Task: estimate the LDA result for a substitutional antimony dopant in fcc Co (1 in 27) (remark: doubtful: it includes the strain energy of another functional's geometry).
Answer: substitution energy E<sub>sub</sub> 0.21 eV

Q: What does r2SCAN-L give for thallium at the aluminum position in β-Mn-type Mo<sub>3</sub>Al<sub>2</sub>C (1 in 8) (remark: doubtful: it includes the strain energy of another functional's geometry)?
A: The substitution energy E<sub>sub</sub> is 2.26 eV.

Q: What does GGA-PBEsol give for silver at the platinum position in PtCoO<sub>2</sub> delafossite (1 in 7)?
A: The substitution energy E<sub>sub</sub> is 0.75 eV.

Q: What does HSE06 give for gold at the zinc position in Ca<sub>2</sub>MgZnBi<sub>4</sub> (space group C2) (1 in 4)?
A: The substitution energy E<sub>sub</sub> is -0.38 eV.

Task: estimate the r2SCAN+rVV10 result for Sn substituting for Bi in BiInMn2O6 (space group R3) (1 in 4).
Answer: substitution energy E<sub>sub</sub> -0.59 eV

Q: What does GGA-PBEsol give for sodium at the tantalum position in rhombohedral Ba<sub>2</sub>BiTaO<sub>6</sub> (1 in 4)?
A: The substitution energy E<sub>sub</sub> is 8.75 eV.

Task: estimate the SevenNet-l3i5 (machine-learned potential) result for tungsten at the niobium position in Ti<sub>2</sub>NbAl<sub>3</sub> (space group P-3m1) (1 in 6).
Answer: substitution energy E<sub>sub</sub> -0.18 eV

Task: estimate the mBEEF result for arsenic at the nitrogen position (next to 6 Ta) in Ta<sub>2</sub>MoN<sub>3</sub> (space group P-6m2) (1 in 12) (remark: doubtful: it includes the strain energy of another functional's geometry).
Answer: substitution energy E<sub>sub</sub> 4.95 eV

Q: What does r²SCAN give for aluminum at the mercury position (site 2 of 4) in Hg<sub>7</sub>ZnTe<sub>8</sub> (space group Amm2) (1 in 14)?
A: The substitution energy E<sub>sub</sub> is -0.19 eV.

Task: estimate the LDA result for magnesium at the zinc position (site 3 of 3) in Zn<sub>2</sub>SiO<sub>4</sub>-V (1 in 8) (remark: doubtful: it includes the strain energy of another functional's geometry).
Answer: substitution energy E<sub>sub</sub> -3.20 eV

Task: estimate the PET-OMAD-S (machine-learned potential) result for lead at the indium position (site 1 of 3) in La<sub>2</sub>RhIn<sub>8</sub> (space group Cmmm) (1 in 24).
Answer: substitution energy E<sub>sub</sub> 0.08 eV

Q: What does PET-OMat-S (machine-learned potential) give for sodium at the lithium position in LiO<sub>8</sub> (space group P-1) (1 in 4) (remark: doubtful: it includes the strain energy of another functional's geometry)?
A: The substitution energy E<sub>sub</sub> is 0.03 eV.

Task: estimate the r²SCAN result for niobium at the indium position in tetragonal AgInSe<sub>2</sub> (1 in 8).
Answer: substitution energy E<sub>sub</sub> 0.81 eV

Q: What does GGA-PBEsol give for gold at the cobalt position in HfCoSi (space group Pnma) (1 in 8)?
A: The substitution energy E<sub>sub</sub> is 0.89 eV.

Q: What does GGA-PBEsol give for tin at the polonium position in TiPo (space group P6<sub>3</sub>/mmc) (1 in 18) (remark: doubtful: it relaxed to a cell whose proportions differ from the given one's by over 8%)?
A: The substitution energy E<sub>sub</sub> is -0.02 eV.

Task: estimate the GGA-PBEsol result for chlorine at the sulfur position in BaCu<sub>3</sub>S<sub>3</sub> (space group R-3) (1 in 12).
Answer: substitution energy E<sub>sub</sub> -0.72 eV

Q: What does PET-MAD-S 1.6+D3(BJ) (machine-learned potential) give for germanium at the gallium position (next to 4 P) in In<sub>5</sub>Ga<sub>2</sub>P<sub>5</sub>As<sub>2</sub> (space group Cm) (1 in 6)?
A: The substitution energy E<sub>sub</sub> is 1.21 eV.

Task: estimate the SCAN+rVV10 result for tantalum at the tungsten position (site 1 of 2) in Ca<sub>3</sub>WO<sub>6</sub> (space group R-3) (1 in 4) (remark: doubtful: it includes the strain energy of another functional's geometry).
Answer: substitution energy E<sub>sub</sub> 0.02 eV

Q: What does HSE06 give for gold at the mercury position (site 1 of 4) in CdHg<sub>4</sub>Zn<sub>3</sub>Te<sub>8</sub> (space group Cm) (1 in 12) (remark: doubtful: it includes the strain energy of another functional's geometry)?
A: The substitution energy E<sub>sub</sub> is 0.81 eV.

Task: estimate the AM05 result for Sn substituting for Ge (site 2 of 3) in Ca5Ge3O11 (space group P-1) (1 in 6) (remark: doubtful: it includes the strain energy of another functional's geometry).
Answer: substitution energy E<sub>sub</sub> 1.07 eV

Q: What does r2SCAN+rVV10 give for phosphorus at the oxygen position (site 3 of 4) in La<sub>3</sub>AlO<sub>6</sub> (space group Cmc2<sub>1</sub>) (1 in 24)?
A: The substitution energy E<sub>sub</sub> is 6.72 eV.

Q: What does r2SCAN+D3(BJ)-ATM give for Tl substituting for Cd in Cu2CdSiS2Se2 (space group C2) (1 in 4)?
A: The substitution energy E<sub>sub</sub> is 1.35 eV.

Task: estimate the r2SCAN+rVV10 result for tin at the tellurium position in wurtzite CdTe (space group P6<sub>3</sub>mc) (1 in 18).
Answer: substitution energy E<sub>sub</sub> 2.94 eV

Task: estimate the HSE06 result for fluorine at the oxygen position in Zr<sub>4</sub>C<sub>3</sub>O (space group Cmmm) (1 in 4) (remark: doubtful: it includes the strain energy of another functional's geometry).
Answer: substitution energy E<sub>sub</sub> 1.31 eV

Q: What does PET-MAD-S 1.6 (machine-learned potential) give for antimony at the lead position in Na<sub>2</sub>Pb<sub>2</sub>S<sub>3</sub> (space group P-1) (1 in 10)?
A: The substitution energy E<sub>sub</sub> is 1.32 eV.

Q: What does MACE-MPA-0 (machine-learned potential) give for tungsten at the gold position in A15 Ti<sub>3</sub>Au (1 in 8)?
A: The substitution energy E<sub>sub</sub> is 1.89 eV.

Task: estimate the HSE06 result for sulfur at the antimony position (site 3 of 4) in In<sub>5</sub>Ga<sub>2</sub>Sb<sub>7</sub> (space group I-4m2) (1 in 14) (remark: doubtful: the k-mesh, or the interpolation on it, may be too coarse).
Answer: substitution energy E<sub>sub</sub> 0.13 eV

Q: What does TM give for strontium at the calcium position in CaRu<sub>2</sub>P<sub>2</sub> (space group I4/mmm) (1 in 5) (remark: doubtful: it includes the strain energy of another functional's geometry)?
A: The substitution energy E<sub>sub</sub> is 0.32 eV.

Task: estimate the BEEF-vdW result for hafnium at the zirconium position in MgZr<sub>2</sub> (space group C2/m) (1 in 24) (remark: doubtful: it includes the strain energy of another functional's geometry).
Answer: substitution energy E<sub>sub</sub> 0.02 eV

Task: estimate the PET-MAD-S 1.6 (machine-learned potential) result for aluminum at the gallium position in Ta<sub>4</sub>GaTe<sub>4</sub>Se<sub>4</sub> (space group F-43m) (1 in 4).
Answer: substitution energy E<sub>sub</sub> -0.31 eV

Task: estimate the r²SCAN result for V substituting for Ti (site 1 of 2) in hexagonal BaTiO3 (space group P63/mmc) (1 in 6) (remark: doubtful: the cell's symmetry or starting geometry may have kept it from a lower structure).
Answer: substitution energy E<sub>sub</sub> 2.36 eV

Q: What does HSE06 give for Ge substituting for Si in Ta5B2Si (space group Fmmm) (1 in 4)?
A: The substitution energy E<sub>sub</sub> is 0.61 eV.